First-principles data

Task: estimate the r²SCAN result for Ba3Ag11 (Immm).
Answer: mean Bader basin volume (Ba) 26.6 Å³ and mean Bader basin volume (Ag) 23.7 Å³

Task: estimate the r²SCAN+U result for PdCoRb₂O₄ (Amm2).
Answer: net moment 0.00 μB/atom

Q: What does r²SCAN+U+rVV10 give for MnCuKCl₆ (C2)?
A: The site moments (Cu) is 0.58 μB and the site moments (Mn) is 3.76 μB.

Q: What does r²SCAN+U+rVV10 give for Fe₂KCsI₈ (C2/m)?
A: The energy above hull is 72 meV/atom, the density is 3.97 g/cm³ and the formation energy with spin-orbit coupling is -0.734 eV/atom.

Q: What does r²SCAN give for TaHfN₂ (Pbcm)?
A: The nearest neighbours (Ta–N) is 2.19 Å and the nearest neighbours (Hf–N) is 2.23 Å.

Q: What does r²SCAN give for Y₈C₃OS₃ (R-3m)?
A: The nearest neighbours (Y–C) is 2.49 Å, the nearest neighbours (Y–O) is 2.55 Å and the nearest neighbours (Y–S) is 2.77 Å.

Q: What does r²SCAN+rVV10 shifted to the HSE06 gap give for Cu₂Cs₂Sb₂Se₅ (P-1)?
A: The refractive index at long wavelengths is 2.65, the electronic permittivity is 7.00, the refractive index at 589 nm is 3.16, the birefringence at long wavelengths is 0.362, the birefringence at 589 nm is 0.902 and the onset of direct absorption at 1 per μm is 1.98 eV.

Task: estimate the r²SCAN result for the 119Sn Mössbauer spectrum of CrPt12Sn3 (P4/mmm).
Answer: mean isomer shift against CaSnO3 or SnO2 1.38 mm/s

Task: estimate the r²SCAN result for Ta₄Ti₃Ba₂O₁₈ (P2₁/c).
Answer: electrons per atom (filled shells, O 2p) 4.9 and band centre from the valence band top (filled shells, O 2p) -2.07 eV

Task: estimate the r²SCAN result for YTi2Co9 (R-3m).
Answer: energy of formation -0.14 eV/atom

Task: estimate the r²SCAN+rVV10 result for Ga₂TlCsI₈ (P-3).
Answer: nearest neighbours (Ga–I) 2.55 Å, nearest neighbours (Tl–I) 3.43 Å and nearest neighbours (Cs–I) 4.28 Å

Task: estimate the HSE06 result for Ta₄MnBa₃O₁₅ (P4/mbm).
Answer: calculated band gap 2.19 eV

Q: What does r²SCAN give for AuPd₅Sc₂ (Pbam)?
A: The elastic constant (C44) is 90.9 GPa, the elastic constant (C55) is 91.2 GPa and the elastic constant (C66) is 54.9 GPa.

Q: What does r²SCAN give for Ta2W (P-3m1)?
A: The permittivity at 633 nm (ε1) is 0.85 and the permittivity at 633 nm (ε2) is 18.

Task: estimate the HSE06 result for InCaF₅ (C2/c).
Answer: calculated band gap 7.37 eV

Q: What does r²SCAN+rVV10 shifted to the HSE06 gap give for AgYSrTe₂S (Cmcm)?
A: The calculated onset above band gap is 0.56 eV, the onset of direct absorption at 10 per μm is 3.05 eV, the direct absorption at 589 nm is 0.62 per μm and the efficiency of an ideal solar cell 0.5 μm thick by direct absorption is 13.8 %.